According to r2SCAN, trolleite (Al<sub>4</sub>(PO<sub>4</sub>)<sub>3</sub>(OH)<sub>3</sub>) has an electron effective mass at 23° from the c axis of 0.50 m0 and an electron mass transverse to that direction of 0.47 m0. At the r²SCAN+rVV10 level, CsHgPuSe<sub>3</sub> [Cmcm] shows an effective mass of holes in the c direction of 0.53 m0, a m<sub>h</sub>* along a of 2.0 m0 and a b-axis hole effective mass of 7.6 m0. According to r2SCAN, Na<sub>2</sub>MnRh<sub>2</sub>S<sub>6</sub> [C2/m] has a m<sub>e</sub>* along b of 1.8 m0, an effective mass m<sub>n</sub>* for electrons 6° away from the a axis of 4.5 m0 and an electron effective mass at 6° from the normal to the ab plane of 5.6 m0. At the r²SCAN+U+rVV10 level, KCuMnBr<sub>5</sub> [C2/c] shows a charge-current spin polarization P<sub>j</sub> of 100 %. According to r²SCAN+rVV10, C10H11F3O2S [P21] has an E_above_hull of 233 meV atom⁻¹, a cohesive energy per atom of 4.68 eV atom⁻¹ and a mass density of 1.62 g/cm^3. At the r2SCAN level, the 151Eu Mössbauer spectrum of Eu<sub>3</sub>MnO<sub>6</sub> [R-3] shows an isomer shift at Eu nuclei (EuF<sub>3</sub> standard) of -2.1 mm/s. At the r²SCAN+rVV10 level, Cs<sub>2</sub>AgBaCl<sub>5</sub> [Cmc2<sub>1</sub>] shows an energy separation between the two highest valence bands of 0.00 eV. At the r²SCAN+rVV10 level, BaSb<sub>2</sub>Te<sub>4</sub> [Cmcm] shows an E<sub>f</sub> of -0.6 eV atom⁻¹.